Hf(CN2)2 in Pn-3m
functional: DFT-r2SCAN
E_form: -0.46 eV/atom

Mg5GeS6 in P-3m1, No. 164
functional: HSE06+D3
E_form: -1.44 eV/atom

Sc7La9O24 in P-1, No. 2
functional: DFT-r2SCAN
E_form: -3.77 eV/atom

ZrCuCsSe3 in Cmcm, No. 63
functional: r²SCAN+rVV10
E_form: -1.35 eV/atom

Be4MgSe5 in P21, No. 4
functional: r²SCAN+rVV10
E_form: -1.01 eV/atom

ordered Hf0.5Zr0.5N in P63/mmc, No. 194
functional: DFT-r2SCAN
E_form: -1.97 eV/atom

AgYCsTe3 in Cmcm, No. 63
functional: optB86b-vdW
E_form: -0.96 eV/atom

IrPtBa2O6 in P-3m1, No. 164
functional: DFT-PBEsol
E_form: -1.59 eV/atom